DFT results

Zr3Au4Sn4(221) surface in P-43m / r2SCAN (remark: may be polar) / surface energy 1.32 J/m2
SrLaAlGeO6(111) surface in P4/nmm / r2SCAN / surface energy 1.33 J/m2